Calculated properties

CuInSnS₄ (#91) by r2SCAN -> volume 20.8 Å³/atom
Sr₁₆Mn₇SnMo₈O₄₈ (#2) by r²SCAN+U -> volume 12.9 Å³/atom
Cu2TiTe3 (C2/m), (100) surface by r2SCAN (remark: on (100), next to Te) -> energy of NH3's fragments side by side in r2SCAN 2.79 eV
KCaBiCl₆ (#163) by HSEsol -> volume 32.1 Å³/atom
Li₂₄CoNb₇O₃₂ (#8) by r2SCAN -> density 3.93 g/cm³, energy above competing phases 20 meV/atom, cohesive energy 5.28 eV/atom
MnB11S12O54 (P1) by r²SCAN+rVV10 -> calculated band gap 1.71 eV
Zr₃ZnN (#63) by r²SCAN+rVV10 -> net magnetic moment 0.00 μB/atom
Fe₃Pd₄ (#12) by r2SCAN -> bulk modulus 176 GPa